Simulation summary

N interstitial at the Σ3 [1-10](111) symmetrical tilt boundary of bcc Mo, one N atom per 0.17 nm² of boundary, pulled along its normal at 0 K with the lateral lattice held, 30-site bicrystal 4.5 Å across at its narrowest with boundaries 14 Å apart, strain counted from the clean bicrystal's length, tension positive
functional: RPBE
remark: not fully relaxed
normal stress σ_n (ε = 24%): 18.6 GPa

(11-21)/[1-100] symmetric tilt GB in hcp Ti, pulled along its normal at 0 K with the lateral lattice held, 36-site bicrystal 5.1 Å across at its narrowest with boundaries 13 Å apart, 520 eV cutoff, strain counted from the clean bicrystal's length, tension positive
functional: DFT-r2SCAN
remark: a lower structure of the boundary may exist; the cell's two boundaries interact
normal stress σ_n (ε = 0%): 0.0 GPa
normal stress σ_n (ε = 3%): 4.8 GPa
normal stress σ_n (ε = 6%): 8.5 GPa
normal stress σ_n (ε = 9%): 11.6 GPa
normal stress σ_n (ε = 12%): 14.1 GPa
normal stress σ_n (ε = 15%): 15.8 GPa

a perfect crystal of fcc Au, pulled normal to (111) at 0 K with the lateral lattice held and no shear, in its smallest cell, which allows no slip, tension positive
functional: RPBE
normal stress σ_n (ε = 15.75%): 9.9 GPa
normal stress σ_n (ε = 16.5%): 9.8 GPa
normal stress σ_n (ε = 18%): 9.6 GPa
normal stress σ_n (ε = 21%): 8.8 GPa
normal stress σ_n (ε = 24%): 7.1 GPa

fcc Al Σ7 (321)[-111] symmetric tilt GB with Cd substituted for Al, one Cd atom per 0.30 nm² of boundary, pulled along its normal at 0 K with the lateral lattice held, 52-site bicrystal 4.9 Å across at its narrowest with boundaries 14 Å apart, strain counted from the clean bicrystal's length, tension positive
functional: DFT-PBEsol
normal stress σ_n (ε = 0%): -0.7 GPa
normal stress σ_n (ε = 3%): 2.4 GPa
normal stress σ_n (ε = 6%): 4.6 GPa
normal stress σ_n (ε = 9%): 6.2 GPa
normal stress σ_n (ε = 12%): 7.4 GPa
normal stress σ_n (ε = 15%): 8.0 GPa

Σ5 symmetric tilt grain boundary in fcc Ir with boundary plane (210) and tilt axis [001], pulled along its normal at 0 K with the lateral lattice held, 30-site bicrystal 3.9 Å across at its narrowest with boundaries 13 Å apart, 450 eV cutoff, strain counted from the clean bicrystal's length, tension positive
functional: DFT-r2SCAN
remark: not fully relaxed; a rearranged structure's, as it has already given way in part
normal stress σ_n (ε = 18.75%): 19.0 GPa
normal stress σ_n (ε = 19.5%): 18.6 GPa
normal stress σ_n (ε = 21%): 15.4 GPa

the Σ13 (320)[001] symmetric tilt grain boundary in fcc Cu, pulled along its normal at 0 K with the lateral lattice held, 50-site bicrystal 3.6 Å across at its narrowest with boundaries 13 Å apart, 450 eV cutoff, strain counted from the clean bicrystal's length, tension positive
functional: RPBE
normal stress σ_n (ε = 0%): -1.0 GPa
normal stress σ_n (ε = 3%): 3.3 GPa
normal stress σ_n (ε = 6%): 6.8 GPa
normal stress σ_n (ε = 9%): 9.6 GPa
normal stress σ_n (ε = 12%): 11.8 GPa
normal stress σ_n (ε = 13.5%): 12.7 GPa

interstitial C at the Σ7 (321)[-111] symmetric tilt grain boundary in bcc W, one C atom per 0.38 nm² of boundary, pulled along its normal at 0 K with the lateral lattice held, 60-site bicrystal 5.5 Å across at its narrowest with boundaries 13 Å apart, strain counted from the clean bicrystal's length, tension positive
functional: DFT-r2SCAN
normal stress σ_n (ε = 13.5%): 27.8 GPa
normal stress σ_n (ε = 15%): 29.1 GPa
normal stress σ_n (ε = 18%): 25.7 GPa

perfect crystal of L12 Al3Sc, pulled normal to (111) at 0 K with the lateral lattice held and no shear, in its smallest cell, which allows no slip, tension positive
functional: DFT-r2SCAN
normal stress σ_n (ε = 0%): 0.0 GPa
normal stress σ_n (ε = 3%): 5.3 GPa
normal stress σ_n (ε = 6%): 9.4 GPa
normal stress σ_n (ε = 9%): 12.3 GPa
normal stress σ_n (ε = 12%): 14.2 GPa
normal stress σ_n (ε = 15%): 15.5 GPa

Σ5 (310)[001] symmetric tilt grain boundary in CsCl-type NiAl, pulled along its normal at 0 K with the lateral lattice held, 112-site bicrystal 5.7 Å across at its narrowest with boundaries 13 Å apart, 450 eV cutoff, strain counted from the clean bicrystal's length, tension positive
functional: RPBE
remark: not fully relaxed
normal stress σ_n (ε = 18%): 12.3 GPa
normal stress σ_n (ε = 21%): 12.2 GPa
normal stress σ_n (ε = 24%): 11.3 GPa

Σ3 (111)[1-10] symmetric tilt grain boundary in fluorite NiSi2, pulled along its normal at 0 K with the lateral lattice held, 30-site bicrystal 3.8 Å across at its narrowest with boundaries 16 Å apart, 450 eV cutoff, strain counted from the clean bicrystal's length, tension positive
functional: RPBE
remark: not fully relaxed
normal stress σ_n (ε = 9%): 6.0 GPa